At the r2SCAN level, Nd3Dy3Pb2C2 (space group R-3m) (remark: 4f levels left out) shows a calculated E_gap of 0.00 eV.